Computed values

[r²SCAN + a Boltzmann size-effect model] AlAu (P2_1/m, No. 11), (110) top surface, current along [001], single crystal with fully diffuse surfaces (remark: not checked against measurements; its bulk resistivity comes from a calculation that missed its lab check): 295 K resistivity of a 5 nm-thick film = 14.7 μΩ·cm, 295 K resistivity of a 10 nm-thick film = 11.4 μΩ·cm, 295 K resistivity of a 20 nm-thick film = 9.66 μΩ·cm
[ωB97X-D3(BJ)] gaseous PCl⁺, doublet, cation of: phosphorus monochloride: P partial atomic charge (Hirshfeld) = 0.70 e, Cl partial atomic charge (Hirshfeld) = 0.30 e, Hirshfeld spin density on P = 0.83, Hirshfeld spin density on Cl = 0.17
[r²SCAN+rVV10//rev-vdW-DF2] the reaction HCOOH* → HCO* + OH* on Mo(321) (remark: the same calculation in rev-vdW-DF2 missed its lab check): barrier height from the adsorbed reactant to the transition state = 0.25 eV, ETS − E(gas-phase reactant) = -1.80 eV
[CCSD(T)//ωB97X-D3(BJ)] the gas-phase dissociative electron attachment e⁻ + LaH2(NH2) → LaH(NH2) + H⁻ (remark: not checked against measurements): thermochemical onset at 0 K = 2.21 eV
[HSE06 ΔSCF on r²SCAN geometries] amorphous InGaZnO_x (In/Ga/Zn molar ratio 2/3/1), O atom (of those within 4 Å) whose 1s level changes most at interstitial H (charge -1) (remark: not checked against measurements; a learned potential made the glass; some sites include a lasting rearrangement of the glass; most sites probably have a lower form): 1-standard-deviation spread of the O 1s XPS chemical shift over 8 sites = 0.45 eV
[r2SCAN meta-GGA] monoclinic HfO2, Mg_i (remark: the guest may have taken a host atom's site; this charge state isn't settled): Bader charge of the Mg atom in charge state -2 = 1.74 e
[r²SCAN on r²SCAN+rVV10 geometries] phosphosilicate glass (PSG) with P:Si = 1:8 (Si32P4O74 model), one Ne atom (remark: not checked against measurements; the glass is a bond-switching model; in some cells the top is approximate, as no saddle converged): median permeation activation energy EP (5 cells, maximum along the most favorable pathway through the glass, measured from the free gas) = 0.38 eV, median of ETS − E_min for diffusion over 5 cells (TS: highest point of the easiest path through the glass, min: lowest-energy site) = 0.44 eV
[PBE0-D3(BJ)] gas-phase reaction SeHF → Se + HF: absolute value of the TS imaginary frequency = 1432 1/cm, breaking Se-H bond length in the transition state = 1.604 angstrom, breaking Se-F bond length in the transition state = 2.063 angstrom, dTS(F-H), forming bond = 1.239 angstrom
[r²SCAN on HSE06 geometries] 4H-SiC, Va_Si–F_C center, 4H polytype, charge +1, spin 1, on the hexagonal site of Si and the quasi-cubic site of C, about Cs symmetry, nucleus: Si with 4 C at 1.82 to 1.90 Å, 1.82 Å from the atom with the most spin (remark: the isotropic part lacks core polarization): ²⁹Si Fermi contact term = 11.5 MHz, anisotropic HF interaction constant b for ²⁹Si (defined by A∥ = a + 2b) = -0.62 MHz
[HSE06 hybrid DFT] β-Si3N4, Ag_Si, in its lowest form at each charge (remark: not checked against measurements): change in defect formation energy at -1.5% volumetric strain under hydrostatic deformation, charge state -3, Fermi level at the VBM = 383 meV, change in defect formation energy at +1.5% volumetric strain under hydrostatic deformation, charge state -3, Fermi level at the VBM = -401 meV, formation energy at +2% (001) biaxial strain relative to the unstrained crystal, charge state -3, Fermi level at the valence band maximum = -822 meV, ΔE_form (-1% strain, uniaxial stress ∥ [100], q = -3, EF at VBM, most stable orientation) = -12 meV, ΔE_form (+1% strain, uniaxial stress ∥ [100], q = -3, EF at VBM, most stable orientation) = -170 meV
[r²SCAN+rVV10] polar orthorhombic Hf0.5Zr0.5O2 (space group Pca2_1) with 6.25% of the cations replaced by Al and 6.25% by Ta, stress-free, one quasi-random Hf14Zr14Al2Ta2O64 cell, single domain, axis 1 the long one and 3 along the polarization as counted from fluorite (remark: not checked against measurements): stiffness coefficient C44 = 87 GPa, stiffness coefficient C55 = 80 GPa, stiffness coefficient C66 = 120 GPa
[r²SCAN+rVV10] borophosphosilicate glass (Si28B6P4O75, B:P:Si = 3:2:14), reaction P=O + NH3 → P(NH2)-OH of one molecule with one P=O bond, at one 1.45 Å bond picked as typical, with the attacked P bonded to O at 1.45, O at 1.56, O at 1.57 and O at 1.58 Å, and the double bond's O to 1 P (remark: this method missed its lab check on reaction energies; the glass is a bond-switching model): reaction Gibbs energy at 25 °C and 1 bar partial pressure of each gas = 1.15 eV, reaction Gibbs energy at 400 °C and 1 bar partial pressure of each gas = 1.78 eV, reaction Gibbs energy at 900 °C and 1 bar partial pressure of each gas = 2.58 eV
[PBEsol on r²SCAN+rVV10 geometries] C2/m β-Ga2O3 as a free-standing (010) film of 10 cation layers, indexed on a 12.2 × 3.0 × 5.8 Å cell, with 3 HCl taken up on each face per 69 Å² cell (remark: not checked against measurements; sensitive to the arrangement of H): unsigned vacuum potential jump ΔV_vac between opposite faces = 0.36 eV
[r²SCAN+rVV10 on rescaled rev-vdW-DF2 geometries] Cl-doped stepped Rh(211) (one dopant atom on the Rh site 0.7 Å below the surface), Cl moves off-site on relaxation (remark: the same calculation in rev-vdW-DF2 missed its lab check on pure metals; the slab may have a lower magnetic state; metastable, as the impurity lies lower away from the site): incorporation energy of Cl in place of Rh (Cl supplied by gaseous HCl minus ½ H2, displaced atom going to crystalline Rh) = -0.10 eV, energy change on moving the impurity to this site from an equivalent site 4.5 Å below the surface = -3.72 eV
[r2SCAN meta-GGA] an O vacancy with added S near the interface of amorphous Al2O3 on amorphous InGaZnO4, 0.4 Å into the amorphous Al2O3 from interface 2 (remark: one site in one model; a nearby site is lower; a lower state of another sort isn't counted; includes a wider rearrangement of the stack; not checked against measurements): energy required to remove the S atom to a free neutral atom at fixed defect charge +1 = 3.01 eV
[r²SCAN-D4//ωB97X-D3(BJ)] gas-phase dissociative ionization e⁻ + BMe3(PH3) → BMe3 + PH3⁺ + 2 e⁻ (remark: not checked against measurements): thermochemical onset at 0 K = 9.76 eV
[r2SCAN meta-GGA] W, Ti_W (remark: the same calculation in PBEsol missed its lab check): V_rel = -0.5 Å^3, dE_f/dε for biaxial strain in the (110) plane, tension positive = 13 meV/%, strain derivative of the defect formation energy under uniaxial tension along [100] = 5 meV/%
[r²SCAN ΔSCF on r²SCAN+rVV10 geometries] Ir(111)-(2×2)-O (θ = 1/4, fcc sites), C atom (in C10H28N5Ta; bonded to N, and to 3 Ir of the surface) of reacted Ta(NMe2)5 (split into C10H28N5Ta (on Ir and O) and 2 × H (on Ir)), coverage 0.98 per nm² (remark: not checked against measurements; other products may be lower): C 1s photoemission binding-energy shift ΔEb from the C site bonded to 3 H and N in the gas-phase PDMAT precursor, corrected by adding the surface's pre-adsorption work function = -0.23 eV, initial-state part of the C 1s shift (relative to C bonded to 3 H and N in gaseous Ta(NMe2)5, after adding the adsorbate-free surface's work function) = 3.55 eV, final-state (screening) part of the C 1s shift (relative to C bonded to 3 H and N in gaseous Ta(NMe2)5, after adding the adsorbate-free surface's work function) = -3.78 eV
[rev-vdW-DF2] an adlayer of Me-amd on Al/Co-terminated CoAl(110), 0.91 nm² cell, Me-amd: N,N'-dimethylacetamidinate: surface work function at 4.4 adsorbates/nm² = 1.92 eV, mean atoms-in-molecules (Bader) net charge per adsorbate at 4.4 per square nanometre = -0.88 e
[r2SCAN meta-GGA] zinc-blende SiGe, Se_Si, an ordered alloy, in its lowest form at each charge (remark: not checked against measurements): diagonal component of the isotropic elastic dipole tensor, P11 = P22 = P33 (charge state +1, EF at VBM, positive for lattice expansion) = 5.2 eV
[a collision-limit estimate on r²SCAN-D4//PBE0-D3(BJ)] gas-phase reaction Ga(NHMe)3 → Ga(NHMe)2 + NHMe (remark: not checked against measurements): upper bound on log10(k∞/s⁻¹) at 200 °C = -14.9, upper bound on log10(k∞/s⁻¹) at 300 °C = -8.9, upper bound on log10(k∞/s⁻¹) at 400 °C = -4.7
[B2GP-PLYP-D3(BJ)//ωB97X-D3(BJ)] gas-phase dissociative electron attachment e⁻ + CuCp(N2) → CuCp⁻ + N2 (remark: not checked against measurements; a structure keeps a stray imaginary mode): thermochemical onset at 0 K = 0.42 eV
[r²SCAN + transition-state theory with r²SCAN vibrations] ScSi (Cmcm), 0.2 at.% excess Sc (remark: this method missed its lab check on diffusion in compounds; a lower path may exist): Ea of the formula-unit net-transport diffusivity (not tracer) at 300 °C, ∥ c = 1.97 eV, lg(D∥c/(cm²/s)) for net, non-tracer transport of complete formula units, T = 100 °C = -30.1, lg(D∥c/(cm²/s)) for net, non-tracer transport of complete formula units, T = 300 °C = -20.8, lg(D∥c/(cm²/s)) for net, non-tracer transport of complete formula units, T = 400 °C = -18.3, c-axis Arrhenius prefactor of the net-transport diffusivity of formula units, non-tracer = 0.0003 cm²/s, activation volume of the effective mass-transport diffusion coefficient of complete formula units, non-tracer, ∥ c = 0.29 atomic volumes
[PBEsol on HSE06 geometries] α-Al2O3 (R-3c, No. 167), Va_Al–N_O center, charge -3, spin 1/2, about C1 symmetry, nucleus: O with 3 Al at 1.76 to 1.85 Å, 2.7 Å from the atom with the most spin: ¹⁷O isotropic hyperfine coupling constant = -7.72 MHz, uniaxial hyperfine constant b of the oxygen-17 nucleus (A∥ = a + 2b) = -3.55 MHz, ¹⁷O NQCC = 3.25 MHz, local spin population from Voronoi analysis = 0.021 electrons
[HSE06 on r²SCAN+rVV10 geometries] polar orthorhombic (Pca21) ZrO2 with Sc on 3.12% of the cation sites and Ta on 3.12% of the cation sites, stress-free, one quasi-random Zr30ScTaO64 cell, uniform polarization reversal with the polar and spacer layers swapping roles (remark: another path to the same state is lower): theoretical E_gap (at the transition state) = 5.84 eV
[r²SCAN-D4//ωB97X-D3(BJ)] dissociative (e,2e) reaction of gas-phase SnF2I leading to neutral SnF2 and the I⁺ ion (remark: not checked against measurements): thermochemical onset at 0 K = 11.13 eV
[ωB97X-D3(BJ)] gaseous AlCl2(NH2)⁻, doublet, anion of: amidodichloroaluminium: Al partial atomic charge (Hirshfeld) = 0.11 e, Hirshfeld q_min(Cl) = -0.40 e, highest q_Hirshfeld among the Cl atoms = -0.38 e, Hirshfeld partial charge on the amido ligand = -0.33 e, Hirshfeld spin density on Al = 0.77, lowest Hirshfeld spin population on a single Cl atom = 0.07
[scalar-relativistic PBE0] I + Tl system (two neutral atoms in free space), lowest electronic state found, head-on collision, by centre-of-mass energy (remark: not checked against measurements): distance of closest approach at 300 eV = 1.048 angstrom, distance of closest approach at 1000 eV = 0.785 angstrom, distance of closest approach at 3000 eV = 0.576 angstrom
[r²SCAN+rVV10] SiO2(101) (α-cristobalite, single SiOH: 4.9 nm⁻²), S atom (bonded to O and Si of the surface) of reacted atomic S (turned into HOS (with OH from the slab, on Si)), coverage 0.61 per nm² (remark: other products may be lower): r(S_ads–O_surf) = 1.69 angstrom, r(S_ads–Si_surf) = 2.13 angstrom, height z (z = 0 at the top heavy atom of the adsorbate-free surface) = 0.6 angstrom
[optB88-vdW//r²SCAN+rVV10] Ru(0001) (clean surface), reaction Ru(cymene)(chd) → Ru(cymene)* + chd* (Ru(cymene)(chd) = (1,3-cyclohexadiene)(p-cymene)ruthenium) at a full inhibitor layer of (dimethylamino)trimethylsilane (bound by SiMe3(NMe2) → SiC5H14N* + ½ H2; 1.9 per nm²), less one molecule per cell,, 1.57 nm² cell (remark: not checked against measurements): reaction energy with the products still adsorbed, referenced to the separated reactants = -1.64 eV
[HSE06 hybrid DFT] interstitial O2 molecule in a-InGaZnO of composition In:Ga:Zn = 2:1:1, at a site beside a void where it rests at charge 0 as a triplet O2 molecule, with O bonded to Zn at 2.43 Å, and O bonded to no metal (remark: a learned potential made the glass; not checked against measurements, and a related check on crystals missed; one site in one model): (0/2-) transition level below the conduction band = 0.47 eV, (0/-) acceptor level below the conduction band = 0.11 eV, (-/2-) double acceptor level below the conduction band = 0.83 eV
[RPBE] N at the coincidence interface of Cu(111) with N-terminated WC-type TaN(0001), one solute atom per 0.66 nm², matched at 4:3 surface cells, rotated by 30°, TaN strained by -0.6% and -0.6% (remark: the same calculation in r2SCAN missed its lab check; an idealized interface, with no sites tried inside the TaN; the fracture surfaces are metastable): Rice-Wang change in work of separation per solute atom, solute on the TaN fracture surface (negative if embrittling) = -1.21 eV